Cu2MoSe4 (I-42m), neutral Cu vacancy, 35-atom cell, from the pure elements by r2SCAN+rVV10 → formation energy E$_f$ 1.40 eV